Q: What does r2SCAN give for interstitial O in a TiN(111)/m-HfO2(001)/TiN(111) stack (1.3 Å from the outermost atomic plane of the electrode at interface 2, 6.3×10¹³ cm⁻²) (remark: one site in one model)?
A: The number of Bader electrons that the electrode gains from the defect is -0.72, the length of the O atom's shortest bond, to Ti is 2.06 Å and the Bader charge of the O atom is -1.42 e.

Q: What does LAK give for interstitial Cl in a stack of orthorhombic Hf0.5Zr0.5O2 between TiN(111) electrodes with 5.6 more O per nm² (1.5 Å from the electrode's outer plane at interface 1, 6.3×10¹³ per cm²) (remark: one site in one model; the defect moves or rebonds away from this site)?
A: The number of Bader electrons that the electrode gains from the defect is 0.46 and the Bader charge of the Cl atom is -0.84 e.

Task: estimate the LAK result for La on Al's site in a stack of amorphous Al2O3 between Mo(110) electrodes with 6.2 more O per nm² (5.5 Å from the electrode's outer plane at interface 1, in the amorphous Al2O3, at a site bonded to 5 O, 8.9×10¹³ per cm²) (remark: one site in one model; the defect moves or rebonds away from this site; another charge is nearly as low).
Answer: number of Bader electrons that the electrode gains from the defect -0.26 and Bader charge of the La atom 2.24 e

Task: estimate the HSE06 result for an O vacancy in a stack of monoclinic HfO2(001) sandwiched between TaN(001) electrodes (monoclinic HfO2 region, 6.2 Å away from the last atomic plane of the electrode at interface 2, bonded to 3×Hf, 7.5×10¹³ cm⁻²) (remark: one site in one model; unstable Bader basins).
Answer: number of Bader electrons that the electrode gains from the defect -0.01

Task: estimate the HSE06 result for H on O's site in a stack of monoclinic HfO2(010) between Pt(111) electrodes (1.7 Å from the outermost electrode layer at interface 1, site with 2 Hf + 1 Pt nearest neighbours, areal density 9.4×10¹³ cm⁻²) (remark: one site in one model; run without spin).
Answer: number of Bader electrons that the electrode gains from the defect 0.73 and Bader charge of the H atom -0.18 e

Task: estimate the r2SCAN result for N_O in the TaC(001)–m-HfO2(001)–TaC(001) capacitor stack (2.1 Å from the outermost electrode layer at interface 1, site with 2 Hf + 1 Ta nearest neighbours, areal density 7.5×10¹³ cm⁻²) (remark: one site in one model).
Answer: number of Bader electrons that the electrode gains from the defect -0.26, length of the N atom's shortest bond, to Hf 1.92 Å and Bader charge of the N atom -1.60 e

Q: What does HSE06 give for interstitial H in a stack of amorphous HfO2 between W(110) electrodes (1.6 Å from the electrode's outer plane at interface 1, 8.8×10¹³ per cm²) (remark: one site in one model)?
A: The number of Bader electrons that the electrode gains from the defect is -0.38 and the Bader charge of the H atom is -0.46 e.

Q: What does LAK give for V_O in an amorphous-Al2O3 stack between TaN(001) electrodes (1.9 Å from the outermost electrode layer at interface 1, site with 2 Al + 1 Ta nearest neighbours, areal density 8.0×10¹³ cm⁻²) (remark: one site in one model; unstable Bader basins)?
A: The number of Bader electrons that the electrode gains from the defect is 0.70.

Task: estimate the LAK result for Al on Hf's site in a stack of monoclinic HfO2(010) between Mo(110) electrodes (2.9 Å from the outermost electrode layer at interface 1, site with 1 Mo + 5 O nearest neighbours, areal density 9.4×10¹³ cm⁻²) (remark: one site in one model; includes another atom's leaving its site).
Answer: number of Bader electrons that the electrode gains from the defect -0.50 and Bader charge of the Al atom 2.59 e

Task: estimate the HSE06 result for H interstitial in an amorphous ZrO2 stack sandwiched between TiN(001) electrodes, with 5.2 more O atoms per nm² (2.0 Å from the outermost atomic plane of the electrode at interface 1, 8.6×10¹³ cm⁻²) (remark: one site in one model).
Answer: number of Bader electrons that the electrode gains from the defect 0.35 and Bader charge of the H atom 0.60 e

Task: estimate the r2SCAN result for interstitial O in a stack of amorphous HfO2 sandwiched between Ti3AlC(001) electrodes (9.1 Å from the electrode's outer plane at interface 1, in the amorphous HfO2, 7.2×10¹³ per cm²) (remark: one site in one model).
Answer: number of Bader electrons that the electrode gains from the defect -0.24, Bader charge of the O atom -1.28 e and length of the O atom's shortest bond, to Hf 1.96 Å

Task: estimate the PBEsol result for F on O's site in a stack of amorphous SiO2 between TaN(001) electrodes with 4.0 more O per nm² (2.5 Å from the outermost electrode layer at interface 1, site with 1 Si + 1 Ta nearest neighbours, areal density 8.0×10¹³ cm⁻²) (remark: one site in one model).
Answer: number of Bader electrons that the electrode gains from the defect 0.46 and Bader charge of the F atom -0.86 e

Q: What does r2SCAN give for Si on Zr's site in a stack of orthorhombic Hf0.5Zr0.5O2 between W(001) electrodes with 6.0 more O per nm² (defect density 7.5×10¹³ cm⁻², site with O coordination number 7 in orthorhombic-phase Hf0.5Zr0.5O2, 3.5 Å from the outer plane of the electrode at interface 1) (remark: one site in one model; the defect moves or rebonds away from this site)?
A: The number of Bader electrons that the electrode gains from the defect is -0.05, the length of the Si atom's shortest bond, to O is 1.6 Å and the Bader charge of the Si atom is 3.30 e.

Q: What does LAK give for O vacancy in amorphous Al2O3 stack with TiN(001) electrodes and 5.2 extra O per nm² (in amorphous Al2O3, 3.8 Å from the outermost electrode layer at interface 2, site with 3 Al nearest neighbours, areal density 8.6×10¹³ cm⁻²) (remark: one site in one model)?
A: The number of Bader electrons that the electrode gains from the defect is 0.87.

Task: estimate the LAK result for La-for-Hf substitution in the amorphous HfO2 layer of an Ru(0001)-electrode stack (2.6 Å from the outermost electrode layer at interface 1, site with 5 O + 3 Ru nearest neighbours, areal density 10.5×10¹³ cm⁻²) (remark: one site in one model).
Answer: number of Bader electrons that the electrode gains from the defect -0.38 and Bader charge of the La atom 2.04 e

Q: What does PBEsol give for Al on Si's site in a stack of amorphous SiO2 between Ru(0001) electrodes with 1.1 more O per nm² (z = 2.6 Å from the electrode's outer plane, interface 1, 4 O coordination, 10.5×10¹³ cm⁻²) (remark: one site in one model)?
A: The number of Bader electrons that the electrode gains from the defect is -0.44 and the Bader charge of the Al atom is 2.53 e.